First-principles data

Formula	Space group	System	Method	Remark	Result
neutral 180° domain wall in SnS-type monolayer PbGeSe2 with Ge and Se on top and Pb and Se at the bottom	-	started on a row with an upper metal, two walls per 10 cells	r²SCAN+rVV10	not checked against measurements; the wall may be at a saddle, and functionals differ widely	domain-wall energy per unit length (negative when stripes are favoured) 72.02 meV/Å; wall width w from the largest gradient between rows 6.2 Å; maximum polar displacement between domain walls normalized to the single-domain value 1.16
vacant O site with NH introduced, near the interface of amorphous HfO2 on amorphous In2O3	-	0.6 Å into the amorphous In2O3 from interface 1	HISS	one site in one model; the glass itself may hold the carrier; the passivant doesn't stay bonded at the defect; the defect moves or rebonds away from this site; includes a wider rearrangement of the stack; the same calculation in HSE06 missed its lab check	+5/+2 trap level above the valence band edge of amorphous In2O3 2.07 eV
HF2⁻-mediated Si–Ge bond breaking with NH4⁺ participation in the SiGe model compound Si(OH)3-GeH3 in water	-	3 further explicit waters, etchant at 1 mol/L, its parts already together, associative path	LC-ωPBE-D3(BJ)/SMD//B3LYP-D4	this method missed its lab check; ωB97M-V's barriers for Ge and SiGe are far above those from measured etch rates	maximum Gibbs energy rise from the reactants or any minimum to a later transition state at 25 °C 61.1 kJ/mol; base-10 logarithm of the per-bond Eyring rate in s⁻¹ at 25 °C and a pre-associated etchant concentration of 1 mol L⁻¹ 2.1
a single Fe adatom at a B step (with a triangular microfacet) of Ti(0001)	-	-	RPBE	the adatom is metastable, as it's lower once it enters or rearranges the surface; functionals disagree on its spin	total-energy difference, adatom at the base of the step minus adatom on the terrace -0.596 eV
Zn2SnO4	No. 91	P in an interstitial position, with the pure elements as reservoirs	rev-vdW-DF2 with HSE06 band edges	a lower state may be missing; an unsure finite-size correction; not checked against measurements	defect formation energy at mid-gap -0.47 eV; favoured charge state with the Fermi energy at the middle of the band gap 5 e
the gas-phase dissociative ionization e⁻ + FeCpMe(CO)2 → FeCp(CO)2⁺ + CH3 + 2 e⁻	-	-	PBE0-D3(BJ)//ωB97X-D3(BJ)	not checked against measurements	thermochemical threshold at 0 K 8.69 eV
h-BN	P63/mmc	O on N's site next to interstitial H, at the measured lattice, charge +1, Cs symmetry	r²SCAN	-	H–B bond length at the defect (96-site supercell, single k-point) 1.331 Å; average distance between the defect O and its 2 neighbouring B atoms in a supercell of 96 lattice sites sampled at a single k-point 1.467 Å; net μ_spin 1 Bohr magnetons
amorphous In-Ga-Zn-O (In:Ga:Zn = 1:1:2)	-	O atom (of a hydroxyl; neighbours In at 2.18 Å (which has 6 O), In at 2.19 Å (6 O); H at 0.970 Å; 0.97 Å from the defect) at interstitial H (charge +1; as a hydroxyl; nearest metals In at 2.7 Å, In at 2.8 Å, Zn at 2.9 Å, Zn at 2.9 Å and Ga at 3.1 Å)	r²SCAN	such values missed their lab check; a learned potential made the glass	¹⁷O QCC (C_Q) -6.56 MHz; asymmetry parameter of the nuclear quadrupole interaction 0.74
cubic AlAs	-	B dopant on an As site, neutral, 2 unpaired electrons	r²SCAN + T-matrix and Boltzmann transport	this method missed its lab check; leaves out scattering by the defect's spin or reorientation; rough, as its electronic state depends on the k-points; sensitive to a small gap between the defect's levels	lattice thermal conductivity (LTC) with 1 × 10^17 defects/cm^3 at T = 300 K 99.0 W/m-K; 300 K lattice thermal conductivity at a defect density of 1E18 cm-3 91.0 W/m-K; κL at 300 K with 1 × 10¹⁹ defects/cm³ 62.0 W/m-K; lattice heat conductivity for 1 × 10²⁰ defects per cubic centimetre at 300 K 20.6 W/m-K; κ_lat(300 K) at a defect concentration of 1×10²¹ cm⁻³ 4.71 W/m-K
wurtzite AlN	No. 186	Zr dopant on an Al site next to a N vacancy defect, charge +1, spin 1/2, about Cs symmetry, nucleus: Al with 4 N at 1.89 to 1.90 Å, 3.19 Å from the atom with the most spin	DD-PBE0 on HSE06 geometries	the isotropic part lacks core polarization	²⁷Al isotropic hyperfine coupling constant 10.5 MHz; b(²⁷Al) = (A∥ − A_iso)/2 0.90 MHz
amorphous In-Ga-Zn-O (In:Ga:Zn = 2:3:1)	-	O atom (bonded to 2 Ga and 1 Zn; 1.90 Å from the defect) at interstitial H (charge +1; as a hydroxyl; nearest metals Zn at 2.5 Å, Ga at 2.6 Å, In at 2.6 Å, In at 2.7 Å and In at 2.7 Å)	r²SCAN	such values missed their lab check; a learned potential made the glass	¹⁷O QCC (C_Q) 5.86 MHz; asymmetry parameter of the nuclear quadrupole interaction 0.14
GaN(0001) with 3 Cl per 4 outermost Ga atoms	-	reaction Ga* + Cl* + Hacnac(g) → Ga(acnac)* + HCl(g) (acnac = 4-iminopent-2-en-2-olate) at a top Ga atom (originally bonded to 3 N and 2 Cl), 1.05 nm² cell	r²SCAN+rVV10	not checked against measurements; the polar slab has an unscreened field	reaction energy of ligand uptake -0.12 eV
hydroxylated monoclinic HfO2(001), with 7.6 bridging OH per nm²	-	ordered monolayer of the aminosilane C10H17NSi (O-H* + R-SiMe2(NMe2) → O-SiMe2R* + HNMe2, R = phenyl), 2.53 molecules per nm², 2 per cell	rev-vdW-DF2	not checked against measurements	SAM formation energy per molecule vs the unfunctionalized surface and gas-phase precursor (negative if exothermic) -0.89 eV; areal reaction energy ΔE/A (uncoated surface and gas as reference, ΔE < 0 favorable) -2.3 eV/nm²
Mo3Al	Pm-3n	dissolved Sn, rich limits set by the pure elements or spontaneous vacancies, ignoring other compounds	RPBE on r²SCAN geometries	the same calculation in r2SCAN missed its lab check; this route is in doubt	activation energy for Mo-vacancy-mediated diffusion at equilibrium under Mo-rich conditions, referenced to the most stable site 7.22 eV; activation energy for Mo-vacancy-mediated diffusion at equilibrium under Al-rich conditions, referenced to the most stable site 5.68 eV
the reaction ZrBr3* → ZrBr2* + Br* on Al-terminated D023-ZrAl3(110)	-	-	rev-vdW-DF2	this method missed its lab check	intrinsic activation energy of the surface step, from the adsorbed reactant 0.27 eV
Ge dangling bond back-bonded to two Ge and one O near the HfO2/Ge(001) interface	-	0.4 Å into the Ge from interface 2, the lower (001) face of Ge against HfO2, total charge 0, reaction: Ge-H + H2O → Ge-OH + H2	HISS	one path at one site in one model; an end point may not be fully relaxed; may include a change elsewhere in the stack; the path dips below its start; not checked against measurements	initial-state energy relative to the isolated neutral passivated site and gas-phase H2O -0.04 eV
α-Al2O3(0001) hydroxylated to 15.3 bridging OH/nm²	-	reaction O-H* + Ta(NtBu)(NMe2)3 → O-Ta(NtBu)(NMe2)2* + HNMe2 (first ligand exchange), 1.37 nm² cell	r²SCAN+rVV10	-	TS bond length of the new H-N bond 1.28 Å; TS bond length of the new Ta-O bond 2.31 Å; TS bond length of the scissile O-H bond 1.19 Å; TS bond length of the scissile Ta-N bond 2.17 Å; saddle-point imaginary-mode frequency (lower bound) 334 cm^-1
amorphous In-Ga-Zn-O (In:Ga:Zn = 2:1:3)	-	In atom (bonded to 5 O; to 6 O without the defect; 2.21 Å from the defect) at an O vacancy (charge +2; the missing O was bonded to 3 In and 1 Ga; nearest metals In at 2.2 Å, In at 2.3 Å, In at 2.5 Å, Ga at 2.6 Å and Ga at 3.1 Å)	r²SCAN	such values missed their lab check, which had only other elements; a learned potential made the glass	C_Q (e²qQ/h) of ¹¹⁵In 220 MHz; asymmetry parameter of the nuclear quadrupole interaction 0.46
beta-Ga2O3	C2/m	Hf on Ga's site next to N on O's site, in its lowest form at each charge	HSE06	the pair may not be bound; the supercell may bias an open shell's anisotropy; not checked against measurements	ΔE_form at ε_vol = -1.5% (hydrostatic), q = +1, EF at VBM 174 meV; ΔE_form at ε_vol = +1.5% (hydrostatic), q = +1, EF at VBM -172 meV; formation enthalpy change of the defect in charge state +1 with -2% equibiaxial strain in the (001) plane, Fermi energy at the valence-band edge 414 meV; formation enthalpy change of the defect in charge state +1 with +2% equibiaxial strain in the (001) plane, Fermi energy at the valence-band edge -316 meV; ΔE^f (q = +1, EF = Ev, σ ∥ [100], ε = -1%) 54 meV; ΔE^f (q = +1, EF = Ev, σ ∥ [100], ε = +1%) -52 meV
amorphous In-Ga-Zn-O (In:Ga:Zn = 1:1:4)	-	Zn atom (bonded to 4 O; 3.60 Å from the defect) at interstitial H (charge -1; as H on metal; nearest metals Zn at 1.7 Å, In at 2.0 Å, Zn at 2.8 Å, In at 3.3 Å and Zn at 3.4 Å)	HSE06 on r²SCAN geometries	such values missed their lab check; a learned potential made the glass; usually not the lowest form at this charge	QCC C_Q for Zn-67 31.0 MHz
Na substituting for Mo in amorphous Mo2C	-	mean over sites	RPBE on r²SCAN geometries	not checked against measurements; a learned potential made the glass; only 1 site gave a value; sites were chosen for an easy hop of the host's atom	binding energy with an adjacent molybdenum vacancy, positive when binding is favorable 0.42 eV; activation barrier for a jump into an adjacent vacant Mo site 0.14 eV; vacancy-mechanism activation energy referenced to Mo self-diffusion, ΔEm − Eb with Eb positive for attraction -0.90 eV
a-In-Ga-O (cation ratio In:Ga = 2:1)	-	O atom (bonded to 4 In at 2.07 to 2.42 Å), defect-free, quenched sample 5	LAK on r²SCAN geometries	such values missed their lab check; a learned potential made the glass	¹⁷O QCC (C_Q) -3.27 MHz
the reaction Co(iPr-dad)2* → Co(CH3CH(CH3)NCHCNCH(CH3)CH3)(iPr-dad)* + H* on Co/Si-terminated CoSi(100) precovered with 2.6 CH3 per nm²	-	1.56 nm² cell, iPr-dad: 1,4-diisopropyl-1,4-diazabutadiene	rev-vdW-DF2	this method missed its lab check on clean surfaces' barriers; any barrier to entering the layer is left out	transition-state energy relative to the gas-phase reactant -1.06 eV
single Mg adatom on Si(100)-(2×1), with one OH and one H on each dimer, and every OH on the same side of the row	-	-	r²SCAN+rVV10	this method missed its lab check on metal adatoms	adsorption energy from the free atom, in one structure with a surface group's bond to H opened -2.338 eV